tetragonal aluminum sulfide Al2S3 (No. 109), Sb replacing S (Sb_S) (3-fold site), sublattice concentration 1/24 by MGGAC -> total spin moment m_s of the cell 1.011 μB, highest spin magnetic moment among all atomic sites 0.320 μB
PdAg2GaF6 (P-1), (110) surface, 12.9 Å film by hybrid DFT (HSE06) (remark: doubtful: it includes the strain energy of another functional's geometry) -> surface formation energy 0.0 J/m2
intermetallic TaW4Mo4, (100) film, approximately 10 Å thick, indexed in the ordered unit cell, with Ti on the outermost Mo sites by DFT (r2SCAN) -> WF 3.7 eV
monoclinic magnesium tin lead selenide MgSnPb3Se5 (No. 8) by SevenNet-l3i5 (machine-learned potential) -> Hill shear modulus 21.93 GPa, Young's modulus E in the Hill approximation 56.70 GPa, maximum zone-centre phonon frequency ω_max of the modelled cell 187.2 1/cm, excess enthalpy over a mechanical mixture of C2/m MgPb4Se5 and C2/m MgSn4Se5 -0.883 meV per atom, ν_VRH 0.293, polycrystalline P-wave velocity 3.292 km s⁻¹
Hf3S5Te (P31m), neutral Te-on-S antisite (site 1 of 2), 27-atom cell, from the pure elements by DFT (LDA) (remark: doubtful: it includes the strain energy of another functional's geometry) -> defect formation energy 1.3 eV
triclinic Ta2W2S7Te (No. 1), neutral vacancy on the Ta sublattice (V_Ta) (6-fold site), 24-atom host supercell by HSE06+D3(BJ) -> DOS within ~0.4 eV of E_F 0.284 states/eV per atom
monoclinic Ti2Nb2Ge7Si (No. 5), neutral Ge antisite on the Nb site (Ge_Nb) (next to 9 Ge and 1 Si), 24-atom host supercell by DFT-PBEsol -> DOS within ~0.4 eV of E_F 0.373 states/eV per atom
tetragonal intermetallic NbRhCoGa (No. 119) by DFT-PBEsol -> DOS within ~0.4 eV of E_F 0.589 states/eV per atom
cubic intermetallic TaMoNiAl(110) (No. 216), 6.5 Å slab by HISS -> DOS within ~0.2 eV of E_F 0.413 states/eV per atom
RbHgBiBr6 (P312), (11-20) surface, 3.7 Å film by hybrid DFT (HSE06) -> computed E_g (direct) 3.776 eV
orthorhombic magnesium vanadium oxide MgVO3 (No. 63), Ge replacing Mg (Ge_Mg), sublattice concentration 1/8 by hybrid DFT (HSE06) (remark: doubtful: it includes the strain energy of another functional's geometry) -> substitutional energy 4.9 eV
orthorhombic TiSi2C3 (No. 44), Al replacing Si (Al_Si), sublattice concentration 1/10 by LAK (remark: doubtful: it includes the strain energy of another functional's geometry) -> substitutional energy 1.6 eV
cubic intermetallic Nb3Rh (No. 223), Pb replacing Rh (Pb_Rh), sublattice concentration 1/8 by r2SCAN+rVV10 -> substitutional energy 1.8 eV
K3TiTa2O9 (P-3m1), neutral O vacancy (next to 2 Ta), 30-atom cell by DFT-PBEsol -> DOS within ~0.4 eV of E_F 0.000 states/eV per atom
tetragonal intermetallic Fe2PdNi (No. 139) by DFT-PBEsol -> incompressibility 204 GPa
trigonal potassium vanadium oxide K3V5O14 (No. 157) by evGW@r2SCAN -> computed width of the largest electronic gap close to E_F 4.842 eV, computed gap between the highest occupied and lowest unoccupied levels 4.842 eV